Calculated properties

formula & space group & theory & formation energy per atom [eV atom⁻¹] \\
\hline
Ca3Co3B4O12 & R3 & PBE+U & -2.64 \\
Cd$_{2}$MgSSe$_{2}$ & I$\bar{4}$m2 & r²SCAN & -1.01 \\